Simulation summary

One H2 molecule in a-SiO<sub>2</sub> after densification was studied in r²SCAN+rVV10 (remark: not checked against measurements; the glass is a bond-switching model), where its barrier to permeation (highest point of the easiest path through the glass, relative to the free gas, median over 5 cells) equals 0.69 eV, its barrier to permeation with zero-point energy (highest point of the easiest path through the glass, relative to the free gas, median over 5 cells) equals 0.84 eV, its barrier to diffusion (highest point of the easiest path through the glass, relative to the lowest site, median over 5 cells) equals 0.79 eV and its barrier to diffusion with zero-point energy (highest point of the easiest path through the glass, relative to the lowest site, median over 5 cells) equals 0.86 eV.
One H2O molecule in non-crystalline TiO<sub>2</sub> (single-cell bottleneck, center-to-nearest-atom distance 1.88 Å in the pristine glass, closest approach 1.32 Å between H and O) was studied in PBE0-D3(BJ) on r²SCAN+rVV10 geometries (remark: not checked against measurements; a learned potential made the glass; for the intact gas, which may also react with the glass; the gas reacts beyond the saddle; a lower path may be missing), where its barrier to permeation (highest point of the easiest path through the glass, relative to the free gas) equals 1.33 eV and its barrier to diffusion (highest point of the easiest path through the glass, relative to the lowest site) equals 2.07 eV.
Within rev-vdW-DF2 on r²SCAN+rVV10 geometries, one N2 molecule in hydrogenated a-SiCN containing 39 atom % H (Si<sub>36</sub>N<sub>22</sub>C<sub>28</sub>H<sub>54</sub> supercell) (single-cell bottleneck, center-to-nearest-atom distance 1.78 Å in the pristine glass, closest approach 2.41 Å between N and H) (remark: not checked against measurements; the glass is a bond-switching model; the top is approximate, as no saddle converged) is found to have a barrier to permeation (highest point of the easiest path through the glass, relative to the free gas) of 0.16 eV and a barrier to diffusion (highest point of the easiest path through the glass, relative to the lowest site) of 0.42 eV.
Within r²SCAN on r²SCAN+rVV10 geometries, one Ar atom in non-crystalline Al<sub>3</sub>O<sub>3</sub>N (remark: not checked against measurements; a learned potential made the glass; in some cells one of the path's saddles is unconfirmed, so the barrier may be too low, or a lower path may be missing) is found to have a barrier to permeation (highest point of the easiest path through the glass, relative to the free gas, median over 5 cells) of 5.88 eV and a barrier to diffusion (highest point of the easiest path through the glass, relative to the lowest site, median over 5 cells) of 3.45 eV.